monoclinic C$_{2}$H$_{6}$S$_{6}$ (space group P2$_{1}$/c) / SevenNet-0 (machine-learned potential) (remark: doubtful: it includes the strain energy of another functional's geometry) / formation energy: 0.01 eV per atom
CIN (space group R3m) / RPA@r2SCAN / formation energy: 0.48 eV per atom [measured: formation enthalpy 38.3 kcal/mol (298 K)]
orthorhombic HfTiNb$_{2}$Si$_{4}$ (space group Pmmm) / PBEsol / formation energy: -0.49 eV per atom
AuSi4 (space group Ccce) / optB88-vdW / formation energy: 0.39 eV per atom
CrPt12Zn3 (space group P4/mmm) / PET-OMat-S (machine-learned potential) / formation energy: -0.32 eV per atom
Ag5HCl4 (space group I4/mmm) / AM05 (remark: doubtful: it includes the strain energy of another functional's geometry) / formation energy: -0.17 eV per atom
tetragonal Fe$_{3}$AlSiGe (space group P4/mmm) / AM05 (remark: doubtful: it includes the strain energy of another functional's geometry) / formation energy: -0.44 eV per atom
orthorhombic RaAg$_{2}$SiSe$_{4}$ (space group I222) / mBEEF (remark: doubtful: it includes the strain energy of another functional's geometry) / formation energy: -0.86 eV per atom
rhombohedral ZrNbO$_{4}$ (space group R$\bar{3}$m) / r²SCAN / formation energy: -3.14 eV per atom
YTiZrIr2 (space group I-4m2) / PBEsol / formation energy: -0.72 eV per atom
Zr6PdBi2 (space group P-62m) / HSE06 / formation energy: -0.53 eV per atom
tetragonal Lu$_{5}$CSe$_{4}$ (space group I4/m) / PBEsol / formation energy: -1.48 eV per atom